When Y₂Ir (Pnma) is calculated with r2SCAN, the absorption cross section per particle volume (C_abs/V) for a small sphere immersed in water, 400 to 700 nm is 16 μm²/μm³ and the absorption cross section per particle volume (C_abs/V) for a small sphere immersed in water, 700 to 1350 nm is 5.9 μm²/μm³.
When Y₂Ni₂SiC (Immm) is calculated with r2SCAN, the absorption cross section per particle volume (C_abs/V) for a small sphere immersed in water, 400 to 700 nm is 19 μm²/μm³ and the absorption cross section per particle volume (C_abs/V) for a small sphere immersed in water, 700 to 1350 nm is 8.0 μm²/μm³.